Computed values

Within LC-ωPBE-D3(BJ)/SMD//B3LYP-D4, the aqueous cleavage of the Si-O bond of Si(OH)-O at a corner of the cage Si4O6, whose other corners bear H (a cluster model of SiO2) by OH⁻ (with 3 extra explicit water molecules and 1 M etchant, via an associative route other than the lowest route identified) (remark: this method missed its lab check) is found to have a Gibbs energy of activation at 25 °C taken as the largest increase from the reactants or any preceding minimum of 67.1 kJ mol⁻¹.

gaseous ZrHF (name: fluorohydridozirconium) was studied in binary-encounter-Bethe (BEB) theory on Hartree-Fock orbitals with an ωB97M-V threshold (remark: not checked against measurements; Hartree-Fock's electronic state may differ from DFT's), where its total electron ionization cross section at 8 eV equals 0.213 Å², its total electron ionization cross section at 10 eV equals 0.718 Å², its total electron ionization cross section at 12 eV equals 1.36 Å², its total electron ionization cross section at 15 eV equals 2.35 Å², its total electron ionization cross section at 20 eV equals 3.68 Å² and its total electron ionization cross section at 30 eV equals 5.28 Å².

gaseous Si(SiH3)⁻ (triplet, anion of: (silyl)silicon) was studied in r²SCAN-D4//ωB97X-D3(BJ) (remark: the singlet is spin-contaminated, so the true gap is probably about twice this), where its singlet–triplet electronic energy gap (ES − ET) equals 0.16 eV.

The reaction Si2H6(g) → Si2H5* + H* (dissociative adsorption) at the two atoms of one dimer (bare Ge and bare Ge) on clean Si(001)-2×1, with its top three layers of Ge (2.36 nm² cell) was studied in r²SCAN+rVV10, where its zero-point energy correction to the activation energy from the adsorbed state equals -0.04 eV, its difference in zero-point energy between the transition state and the separated reactants equals -0.03 eV, its ΔE_ZPE of adsorption, prior to reaction equals 0.01 eV and its ZPE contribution to the overall reaction energy, from the separated reactants to the product equals 0.01 eV.

Within harmonic transition-state theory on rev-vdW-DF2, the reaction NbCp(CO)4* → Nb(cyclo[CCHCHCHCH])(CO)4* + H* on Si-terminated NbSi2(10-12) (remark: this method missed its lab check on barriers; the surface itself rearranges; the barrier may be far too high, as the path may not begin at the reactant's lowest pose; only an estimate, as no saddle converged) is found to have a log10 kf(200 °C) in s⁻¹ of 4.7, a log10 kf(300 °C) in s⁻¹ of 5.9, a log10 kf(400 °C) in s⁻¹ of 6.7, a lg(k_rev/s⁻¹) at 300 °C, site-normalised, unit coverages of 3.9 and a log10 of the reaction probability per incident gas molecule at 300 °C of -0.3.

the second transition state in the aqueous cleavage of the Si-N bond of Si(OH)2-NH in the ring Si(OH)2NH(SiH2NH)3 (a cluster model of silicon nitride) by OH⁻ (3 further explicit waters, etchant at 1 mol/L, associative path; at this point: H transfer) was studied in ωB97M-V/SMD//B3LYP-D4, where its Si-N Wiberg bond order (bond to the leaving group) equals 0.55, its q_IAO(central Si) equals 1.79 e and its q_IAO(leaving N) equals -1.04 e.

The reaction HfCpCl3 → Hf(C5H5)Cl2* + Cl* (HfCpCl3 = trichloro(cyclopentadienyl)hafnium) at a full inhibitor layer of acetic acid (bound by AcOH → C2H3O2* + ½ H2; 7.4 per nm²), less one molecule per cell, on bare W(110) (1.48 nm² cell) was studied in r²SCAN+rVV10 (remark: not checked against measurements; a product has no bond to the surface, and might desorb; the inhibitors move aside, over an unknown barrier), where its ΔE_rxn (separated reactants → adsorbed products) equals 1.23 eV.

*CCHCHCHCCC → *CCCHCHCCC + *H over Mo(110) was studied in optB88-vdW//rev-vdW-DF2 (remark: the same calculation in rev-vdW-DF2 missed its lab check; the barrier may be far too high, as the path may not begin at the reactant's lowest pose), where its activation barrier relative to the adsorbed reactant equals 0.57 eV.